1. (100)-oriented AlBP2 surface (Pmn21), 5.2 Å thick film: HSE06 valence band maximum below the vacuum level 5.99 eV
2. InNiO3 (R3c): r²SCAN maximum local spin moment 0.978 Bohr magnetons
3. (101)-oriented Mg2Sc2Ir4B surface (I4/mmm), 14.0 Å thick film: HSE06 (remark: doubtful: it includes the strain energy of another functional's geometry) specific surface energy 1.69 J/m²
4. (11-20)-oriented YLuO3 surface (R3c), 5.7 Å thick film: HSE06 calculated Eg^dir 4.856 eV